According to PBEsol, Mn2GaSi (Pmn21, #31) (ferromagnetic (100) planes stacked antiferromagnetically) has a near-Fermi-level density of states (DOS, window half-width ≈ 0.2 eV) of 0.753 states/eV per atom and a highest spin moment of any atom of 2.345 μ_B. At the LDA (VWN) level, InS (P63/mmc, #194) (at p = 1.5 GPa) shows a near-Fermi-level density of states (DOS, window half-width ≈ 0.2 eV) of 0.471 states/eV per atom and a ⟨vF⟩ of 5.744 10⁵ m/s. According to RPBE, Ag2InSn (P3m1, #156) (ε_biax = -1% in the (0001) plane) (remark: doubtful) has a near-Fermi-level density of states (DOS, window half-width ≈ 0.2 eV) of 0.304 states/eV per atom. At the PBEsol level, Hf4Mo2BN (P-3m1, #164) shows a near-Fermi-level density of states (DOS, window half-width ≈ 0.2 eV) of 0.933 states/eV per atom. According to LDA, Zn6InBi (R-3m, #166) has a near-Fermi-level density of states (DOS, window half-width ≈ 0.2 eV) of 0.368 states/eV per atom. At the PBE+D3(BJ) level, SnCuO2 (P4mm, #99) shows a near-Fermi-level density of states (DOS, window half-width ≈ 0.2 eV) of 0.387 states/eV per atom and a ⟨vF⟩ of 3.529 10⁵ m/s. According to r²SCAN+D3(BJ), InGaPSb (P3m1, #156) (ε_biax = -2% in the (0001) plane) has a near-Fermi-level density of states (DOS, window half-width ≈ 0.2 eV) of 0.150 states/eV per atom and a ⟨vF⟩ of 3.448 10⁵ m/s. According to r2SCAN, Sn3C2Ge (I-4m2) (+2% uniaxial strain along [110], other dimensions held) (remark: doubtful) has a near-Fermi-level density of states (DOS, window half-width ≈ 0.2 eV) of 0.054 states/eV per atom. According to PBE, a freestanding sheet of SnReS4 has a near-Fermi-level density of states (DOS, window half-width ≈ 0.2 eV) of 0.169 states/eV per atom. At the r²SCAN+D3(BJ) level, ZnGeN2 (P-6m2, #187) (at p = 8 GPa) shows a near-Fermi-level density of states (DOS, window half-width ≈ 0.2 eV) of 0.286 states/eV per atom. According to TPSS, Ir2NiCuAl4 (Cmmm, #65) has a near-Fermi-level density of states (DOS, window half-width ≈ 0.2 eV) of 0.294 states/eV per atom. At the PBE level, CoNiAl2 (P4/mmm, #123) (under +1.5% shear between [100] and [001]) shows a near-Fermi-level density of states (DOS, window half-width ≈ 0.2 eV) of 0.462 states/eV per atom, a ⟨vF⟩ of 4.871 10⁵ m/s, a DOS spin polarization near EF of 19.30 %, a highest spin moment of any atom of 0.521 μ_B, a strain-induced change in total energy of 1.055 meV per atom and a τ of 1.889 GPa.